DFT results

formula, symmetry, case, theory, remark, result
SrLiSn intermetallic, "P-6m2, hexagonal", -, MACE-MPA-0 (machine-learned potential), -, bulk modulus B0 27 GPa
CaHgGe, P63mc, -, DFT-HSE06, -, D(E) averaged from about 0.2 eV below to about 0.2 eV above EF 0.044 states/eV per atom
americium oxide AmO2, "P42/mnm, tetragonal", -, DFT-r2SCAN, -, maximum spin magnetic moment on a single atom 5.254 μB; energy difference ΔE with respect to the fluorite structure 137.2 meV atom⁻¹
Hg4Mg3Se2Te5, "R3m, rhombohedral", -1.6% [0001] uniaxial strain, DFT-HSE06, -, mean ε_trans 0.429 %
rubidium sodium chromium iodide Rb2NaCrI6, "P-3m1, trigonal", -, DFT-PBEsol, -, heat of formation -1.2 eV per atom
titanium tin platinum selenide TiSnPtSe6, "R3, rhombohedral", lattice fixed to that of TiSnPtS6, r²SCAN+D3(BJ), -, average nearest-neighbor distance 2.515 Å; average Se-site bond length (3 nearest neighbors) 2.557 Å
Nb3Mn5Co3Zn intermetallic, "P3m1, trigonal", -1.5% [0001] uniaxial strain, DFT-PBEsol, -, mean ε_trans 0.470 %
C2H6N10O2, "P-1, triclinic", pressure: 3 GPa, DFT (LDA), -, me* 2.97 mₑ
magnesium scandium oxide Mg2Sc6O, "Fm-3m, cubic", -1.2% equibiaxial strain in (001), AM05, -, D(E) averaged from about 0.2 eV below to about 0.2 eV above EF 1.096 states/eV per atom
hafnium telluride Hf3Te2, "I4/mmm, tetragonal", +1.5% [100] uniaxial strain, rVV10, -, theoretical E_gap 0.0 eV
As2Fe3O8, "P-1, triclinic", +2% equibiaxial strain in (001), HISS, -, theoretical E_gap 3.7 eV
Cr2NiZn intermetallic, "P4/mmm, tetragonal", -, PET-OMat-S (machine-learned potential), -, bulk modulus B0 97 GPa
Br2HTl, "I4/mcm, tetragonal", "+1.5% shear, axes [110] and [001]", TASK, -, directionally averaged hole effective mass (harmonic mean) 0.735 mₑ
orthorhombic NiSi, "Pnma, orthorhombic", -, HSEsol, -, D(E) averaged from about 0.2 eV below to about 0.2 eV above EF 0.185 states/eV per atom
C7H7Cl2CuN7, "P-1, triclinic", pressure: 3 GPa, r²SCAN+D3(BJ), doubtful: two programs disagree under rVV10, longest center-to-vertex distance in the Cl coordination polyhedron 2.793 Å
silver aluminum sulfide AgAlS2, "P3m1, trigonal", -0.5% [11-20] uniaxial strain, DFT-PBEsol, -, strain energy 0.158 meV atom⁻¹; longitudinal stress in uniaxial tension (+) or compression (−) -0.547 GPa
La2Mg5Zn3 intermetallic, "C2, monoclinic", lattice fixed to that of La2Zn3Ag5, DFT-r2SCAN, -, average nearest-neighbor distance 2.673 Å; average first-shell bond length around the Mg site 2.722 Å
Co4Rh intermetallic, "I4/m, tetragonal", pressure: 8 GPa, PBEsol+SOC, -, magnetization M 1.4 μ_B/atom
As3Ga3InSb, "P3m1, trigonal", -, BEEF-vdW, -, elastic constant C44 24.42 GPa; Poisson's ratio (Voigt–Reuss–Hill average) 0.254; empirical-model Hv 4.322 GPa; longitudinal sound velocity vl (polycrystalline) 4.125 km/s; polycrystalline shear wave velocity 2.369 km/s; Debye temperature ΘD from the average sound velocity 260.2 K
At2Sr, "P-3m1, trigonal", -, rev-vdW-DF2, -, me* 0.21 mₑ
K2AgAuTe2, P-6m2, -, DFT-r2SCAN, -, bulk modulus B0 29 GPa
C2MgN2Se2, "P21/c, monoclinic", -, HSE06+D3, -, V/N 21 Å³ per atom
AuAlS2, R3m, -, r²SCAN50, -, theoretical minimum vertical band gap 4.931 eV; median energy of optical excitations 9.246 eV
CsO8ScSe2, "P-3m1, trigonal", -, DFT-r2SCAN, -, V/N 19 Å³ per atom